Calculated properties

At the HSE06 level, interstitial O near the interface of SiO2 on Si0.5Ge0.5(001) strained to Si (0.3 Å inside a-SiO2 from interface 1, Si coordination number 2 (q = 0) and 2 (q = -2)) (remark: one site in one model; one charge is only metastable; its rebonding leaves an atom further out short of a bond; this method missed its lab check) shows a 0/-1 trap level above the Si0.5Ge0.5 valence band edge of 3.36 eV, a thermodynamic transition level (0/-1), energy below the conduction band edge of Si0.5Ge0.5 of -2.62 eV, a defect level (0/-1) above EV of a-SiO2 of 7.37 eV, a (0/-1) charge transition level below the CBM of amorphous SiO2 of 0.10 eV, a 0/-2 trap level above the Si0.5Ge0.5 valence band edge of 2.00 eV and a thermodynamic transition level (0/-2), energy below the conduction band edge of Si0.5Ge0.5 of -1.26 eV.